Computed values

| Crystal | System | Theory | Remark | Result |
|---|---|---|---|---|
| α-cristobalite SiO2(101) with 4.9 single silanols per nm² | O atom (in C6H19AlHfN3O2; bonded to Al and Hf) of the adsorbed product of the step Al-O-H* + Hf(NMe2)4 → Al-O-Hf(NMe2)3* + HNMe2 (earlier: AlMe3 monomer binds at O-H and loses Me as CH4, then H2O replaces the grafted group's Me with OH, releasing CH4 (twice)), coverage 0.61 per nm² | HSE06 ΔSCF on r²SCAN+rVV10 geometries | its lab check passed, but had no case like this; the product may have lower forms | core-level O 1s binding energy (from the vacuum level of the adsorbate-free surface, calibrated to one measured line) 535.97 eV; core-level O 1s binding-energy shift (relative to the substrate's own line) -1.98 eV |
| non-crystalline InGaZnO₄ carrying 6.9 OH per nm² of surface | surface O atom (bonded to Ga, and to Ti of the adsorbate; 0.5 Å below the adsorbate-free surface's top heavy atom) beside the adsorbed product of the step O-H* + TiCl4 → O-TiCl3* + HCl, at a coverage of 0.86/nm² | HSE06 ΔSCF on r²SCAN+rVV10 geometries | its lab check passed, but had no case like this; one small patch, and a learned potential made the glass; the surface is metastable, as it has a lower form; the product may have lower forms | core-level O 1s binding energy (from the vacuum level of the adsorbate-free surface, calibrated to one measured line) 535.89 eV; core-level O 1s binding-energy shift (relative to the substrate's own line) 1.35 eV |
| fluorinated α-Al2O3(1-102), with 8.2 terminal F and 8.2 bridging F per nm² | surface O atom (bonded to 4 Al; 3.5 Å below the surface's top heavy atom; one of 10 alike) | HSE06 ΔSCF on r²SCAN+rVV10 geometries | its lab check passed, but had no case like this; the surface is metastable, as it has a lower form | core-level O 1s binding energy (from the vacuum level, calibrated to one measured line) 541.07 eV; core-level O 1s binding-energy shift (relative to the substrate's own line) -0.14 eV |
| OH-terminated m-HfO₂(1̄11) (terminal OH: 2.3 nm⁻², bridging OH: 2.3 nm⁻²) | surface O atom (bonded to 2 H and Hf; donating an H bond to F; 0.5 Å above the adsorbate-free surface's top heavy atom) beside reacted HF (split into F (on Hf) and H (on O)), at a coverage of 0.76/nm² | r²SCAN ΔSCF on r²SCAN+rVV10 geometries | its lab check passed, but had no case like this; other products may be lower | core-level O 1s binding energy (from the vacuum level of the adsorbate-free surface, calibrated to one measured line) 539.12 eV; core-level O 1s binding-energy shift (relative to the substrate's own line) 3.91 eV; initial-state part of the O 1s shift (relative to the substrate's own line) 1.86 eV; final-state (screening) part of the O 1s shift (relative to the substrate's own line) 2.05 eV |
| clean C54 TiSi₂(001) surface | O atom (bonded to H and O) of intact adsorbed H2O2, at a coverage of 0.64/nm² | PBEsol ΔSCF on r²SCAN+rVV10 geometries | its lab check passed, but had no case like this; the thin slab distorts; the surface is metastable, as it has a lower form; at best metastable, as a reacted form is lower | core-level O 1s binding energy (from the Fermi level, calibrated to one measured line) 531.36 eV |
| Ru(0001) with 1 ML of H in fcc sites | O atom (in C9H24NO3Si, which has no bond to the surface; bonded to C and Si; one of 3 alike) of reacted (3-aminopropyl)triethoxysilane (turned into C9H24NO3Si (with H from the slab, with no bond to the surface)), at a coverage of 0.63/nm² | r²SCAN ΔSCF on r²SCAN+rVV10 geometries | its lab check passed, but had no case like this; other products may be lower; the hole is probably overscreened in this small cell | core-level O 1s binding energy (from the Fermi level, calibrated to one measured line) 533.42 eV |
| hydroxylated monoclinic ZrO2(-111), with 4.5 bridging OH per nm² | surface O atom (bonded to Zr, and to Si of the adsorbate; accepting an H bond from O; 0.4 Å above the adsorbate-free surface's top heavy atom) beside the adsorbed product of the step O-H* + SiCl4 → O-SiCl3* + HCl, coverage 0.75 per nm² | PBEsol ΔSCF on r²SCAN+rVV10 geometries | its lab check passed, but had no case like this; the product may have lower forms | core-level O 1s binding energy (from the vacuum level of the adsorbate-free surface, calibrated to one measured line) 535.66 eV; core-level O 1s binding-energy shift (relative to the substrate's own line) 0.83 eV |
| m-HfO₂(010) with TiN(001) top and bottom electrodes and 3.7 additional O atoms per nm² | O atom (bonded to 1 H at 0.97 Å, 1 Ti at 2.05 Å and 1 Hf at 2.06 Å; bonded to the added H; 2.0 Å into the monoclinic HfO2(010) from the electrode's outer plane) at interstitial H (2.2 Å into the monoclinic HfO2(010) from the electrode's outer plane) in a stack | r²SCAN ΔSCF | atoms' shifts narrowly missed their lab check; one small model of the interface; the oxide's binding energies are probably too high | core-level O 1s binding energy (from the Fermi level, calibrated to one measured line) 531.93 eV |